DFT results

We ran r²SCAN on Li2PbZn3Cl12 (space group P-31m, No. 162) and found that its volume per atom is 23.1 Å^3/atom.

When CaZnOS (space group P63mc) is calculated with r2SCAN+rVV10, the volume per atom is 17.1 Å^3/atom.